DFT results

When AlRuBi2O6 (#225) is calculated with r²SCAN (remark: doubtful), the largest spin moment on one atom is 0.865 μB.
We ran PBEsol on CrF2 (chromous fluoride) (#14) (+1.5% [100] uniaxial strain) and found that its largest spin moment on one atom is 3.460 μB, its energy relative to the unstrained cell is 0.212 meV/atom and its uniaxial stress, positive in tension is 0.560 GPa. In experiments on unstrained CrF2 (distorted rutile, P21/c), the ordered moment is 3.96 μB (for Cr).
When BiAgEu (#194) is calculated with PBE, the largest spin moment on one atom is 7.037 μB.
We ran r²SCAN on FeCuNaF6 (#150) and found that its largest spin moment on one atom is 4.270 μB.